HSE06 on r²SCAN geometries run on reduced-density amorphous InGaZnO4 (ρ = 5.24 g cm⁻³), O atom (bonded to 1 Ga and 3 Zn; 3.51 Å from the defect) at interstitial H (charge +1; as a hydroxyl; nearest metals In at 2.6 Å, Zn at 2.7 Å, Zn at 2.7 Å, Zn at 2.7 Å and Ga at 3.3 Å) (remark: such values missed their lab check; a learned potential made the glass) finished: ¹⁷O quadrupole coupling C_Q (eQV_zz/h) = 1.71 MHz